TaWMo2 (space group F-43m, #216); GGA-PBEsol; elastic Debye temperature: 380.8 K
TiWRuIr (space group P4mm, #99); GGA-PBEsol; elastic Debye temperature: 320.3 K
hcp Y, under 4 GPa; GGA-PBEsol; elastic Debye temperature: 249.6 K; vs lab value: Y (α, P63/mmc) at ambient pressure: Debye temperature 258 K (from elastic constants, at 0 K)
TiMoN (space group P3m1, #156); r²SCAN; elastic Debye temperature: 614.0 K
alpha-Pt2Si, under 7.5 GPa; GGA-PBEsol; elastic Debye temperature: 299.6 K
MoTaW2 (space group P4/mmm, #123); GGA-PBEsol; elastic Debye temperature: 364.3 K
AlBAs2 (space group R3m, #160); GGA-PBEsol; elastic Debye temperature: 468.6 K
SnSi3 (space group P3m1, #156), (0001) plane strained biaxially by -1.6%; GGA-PBEsol; elastic Debye temperature: 384.4 K